HISS gives near-interface V_O, a-Al2O3 on bixbyite In2O3(001) (layer: amorphous Al2O3, distance from interface 1: 4.0 Å, bonded atoms: 3 Al) (remark: one site in one model; one charge is only metastable; includes a wider rearrangement of the stack; not converged with the cell's size; a lower structure may be missing; the same calculation in HSE06 missed its lab check) a (+2/+1) charge-transition level measured from the valence-band top of bixbyite In2O3 of 4.87 eV and a (+2/0) charge-transition level measured from the valence-band top of bixbyite In2O3 of 4.31 eV.